Simulation summary

Compound & Functional & Log10 of the islands per cm² & Seed left bare at 1 ML [%] \\
\hline
Cu on Pd(100) (strain −2%, substrate temperature 284 K, deposition rate 0.001 ML/s) & PBE barriers and bonds in kinetic Monte Carlo & 12.88 & 0.656 \\
homoepitaxial Pd(100) film grown at 0.1 ML/s, 450 K and −2% strain & PBE barriers and bonds in kinetic Monte Carlo & 12.24 & 7.15 \\
Ag on Ag(100) at +2% strain, at 220 K and 0.001 ML/s & PBE barriers and bonds in kinetic Monte Carlo & 12.83 & 5.35 \\
Au on Pd(100) at −2% strain, at 370 K and 3 ML/s & PBE barriers and bonds in kinetic Monte Carlo & 12.66 & 4.95 \\
Cu/Cu(100) at 300 K and 0.02 ML/s & PBE barriers and bonds in kinetic Monte Carlo & 12.77 & 10.1 \\
Cu deposited on Rh(100) at 350 K and 0.001 ML/s & PBE barriers and bonds in kinetic Monte Carlo & 11.96 & 9.05 \\